DFT (PBE) gives SnGe (tin germanide) in P6_3/mmc, hexagonal (remark: doubtful) a N(E) within ~0.2 eV of EF of 0.492 states/eV per atom.

DFT (PBEsol) predicts that a (010)-oriented surface of ZrTiSi2 (zirconium titanium silicide) in Pmc2_1, orthorhombic (film 5.1 angstroms in thickness) has a N(E) within ~0.2 eV of EF of 1.177 states/eV per atom.

RPBE predicts that a (11-20)-oriented surface of Ti2CO in R-3m, rhombohedral (film 6.0 angstroms in thickness) has a N(E) within ~0.2 eV of EF of 0.569 states/eV per atom.

DFT (r2SCAN) predicts that TaNb3C4 (tantalum niobium carbide) in R-3m, rhombohedral has a N(E) within ~0.2 eV of EF of 0.343 states/eV per atom.

DFT (r2SCAN) predicts that orthorhombic PdSn has a N(E) within ~0.2 eV of EF of 0.225 states/eV per atom.

DFT (PBEsol) gives a (101)-oriented surface of CuO (copper(II) oxide) in P4_2/mmc, tetragonal (film 10.1 angstroms in thickness) a N(E) within ~0.2 eV of EF of 0.598 states/eV per atom.

DFT (PBEsol) predicts that a (110)-oriented surface of osbornite (titanium mononitride) (film 4.5 angstroms in thickness) has a N(E) within ~0.2 eV of EF of 0.537 states/eV per atom.

DFT (PBE) predicts that Heusler LiAg2Sn in Fm-3m has a N(E) within ~0.2 eV of EF of 0.228 states/eV per atom and a Fermi velocity averaged over the Fermi surface of 12.17 10⁵ m/s.

DFT (PBE) gives the Co-Ni-Cu compound CoNiCu in I4mm, tetragonal a N(E) within ~0.2 eV of EF of 0.930 states/eV per atom, a Fermi velocity averaged over the Fermi surface of 3.082 10⁵ m/s, a DOS spin polarization near EF of -65.22 %, a VRH shear modulus G of 78.50 GPa, an aggregate Young's modulus Y (VRH) of 204.8 GPa and an elastic stiffness constant C11 of 308.1 GPa.

DFT (PBEsol) gives a (110)-oriented surface of FeB (iron monoboride) in I4_1/amd, tetragonal (film 4.1 angstroms in thickness) a N(E) within ~0.2 eV of EF of 0.760 states/eV per atom, a DOS spin polarization near EF of -42.09 % and a max. atomic spin moment ms of 1.572 μ_B.

DFT (PBEsol) predicts that hcp technetium in P6_3/mmc, hexagonal has a N(E) within ~0.2 eV of EF of 1.007 states/eV per atom and a Fermi velocity averaged over the Fermi surface of 5.340 10⁵ m/s.

DFT (PBEsol) predicts that a (110)-oriented surface of α-tungsten disilicide (film 4.6 angstroms in thickness) has a N(E) within ~0.2 eV of EF of 0.711 states/eV per atom.

DFT (PBE) gives a (111)-oriented surface of awaruite (Ni3Fe) (film 6.1 angstroms in thickness) a N(E) within ~0.2 eV of EF of 0.949 states/eV per atom and a max. atomic spin moment ms of 2.997 μ_B.

DFT (PBE) gives the (001) surface of marcasite FeTe2 in Pnnm (9.6 Å film) (remark: doubtful) a N(E) within ~0.2 eV of EF of 0.717 states/eV per atom.

DFT (PBEsol) gives a (100) thin film of LaFeSi (lanthanum iron silicide) (~8 Å thick, indexed on the ordered crystal's axes) a N(E) within ~0.2 eV of EF of 1.207 states/eV per atom.

DFT (PBE) gives a (100)-oriented surface of HfTiGeSi3 in C2, monoclinic (film 4.3 angstroms in thickness) a N(E) within ~0.2 eV of EF of 0.575 states/eV per atom.

DFT (PBE) predicts that the Ru-Rh compound Ru5Rh in C2/m, monoclinic has a N(E) within ~0.2 eV of EF of 1.035 states/eV per atom.

DFT (PBE) predicts that a (11-20)-oriented surface of ZrTaCN in P3m1, trigonal (film 4.7 angstroms in thickness) has a N(E) within ~0.2 eV of EF of 0.710 states/eV per atom.

DFT (r2SCAN) gives the (001) surface of Pd4Se in P-421c (8.5 Å film) a N(E) within ~0.2 eV of EF of 0.659 states/eV per atom.

DFT (PBEsol) gives a (11-20) thin film of La-Ga compound LaGa2 (approximately 8 Å thick, with Si on the outermost Ga sites) (remark: doubtful) a N(E) within ~0.2 eV of EF of 0.513 states/eV per atom.

r²SCAN+rVV10 predicts that a (110)-oriented surface of rocksalt tantalum monocarbide (film 6.3 angstroms in thickness) has a N(E) within ~0.2 eV of EF of 0.361 states/eV per atom.

PBE+D2 gives RuO2 (ruthenium(IV) oxide) in P4_2/mnm, tetragonal a N(E) within ~0.2 eV of EF of 0.564 states/eV per atom.

DFT (PBEsol) predicts that a (001) film of NiSi (about 11 Å thick) has a N(E) within ~0.2 eV of EF of 0.386 states/eV per atom.

DFT (PBE) gives the (001) surface of Pt in Fm-3m (6.0 Å film) a N(E) within ~0.2 eV of EF of 1.931 states/eV per atom.

DFT (PBEsol) gives SrHfRu4Si4 (strontium hafnium ruthenium silicide) in C2/m, monoclinic a N(E) within ~0.2 eV of EF of 0.494 states/eV per atom, a VRH shear modulus G of 74.64 GPa and an aggregate Young's modulus Y (VRH) of 194.6 GPa.

DFT (PBE) gives the (11-20) surface of HfN in P63mc (5.2 Å film) a N(E) within ~0.2 eV of EF of 0.449 states/eV per atom.

DFT (PBE) gives the Mg-Cd compound MgCd3 in Pm-3m, cubic a N(E) within ~0.2 eV of EF of 0.369 states/eV per atom and a Fermi velocity averaged over the Fermi surface of 11.91 10⁵ m/s.

DFT (PBEsol) predicts that Au6Cu in R-3m has a N(E) within ~0.2 eV of EF of 0.291 states/eV per atom.

DFT (PBEsol) gives a (11-20)-oriented surface of Tl2VCS in P-6m2, hexagonal (film 5.2 angstroms in thickness) a N(E) within ~0.2 eV of EF of 0.571 states/eV per atom, a DOS spin polarization near EF of 93.64 % and a max. atomic spin moment ms of 0.723 μ_B.

PBEsol+D3(BJ) gives a (010)-oriented surface of AgCuS2 (silver copper sulfide) in P2_1/c, monoclinic (film 9.3 angstroms in thickness) a N(E) within ~0.2 eV of EF of 0.661 states/eV per atom.

DFT (PBE) gives MoSiO4 in Cmmm, orthorhombic a N(E) within ~0.2 eV of EF of 0.360 states/eV per atom, a VRH shear modulus G of 154.9 GPa and an aggregate Young's modulus Y (VRH) of 389.9 GPa.

DFT (PBE) predicts that a (100)-oriented surface of Hf3ZrN4 (hafnium zirconium nitride) in Imm2, orthorhombic (film 4.7 angstroms in thickness) has a N(E) within ~0.2 eV of EF of 0.628 states/eV per atom.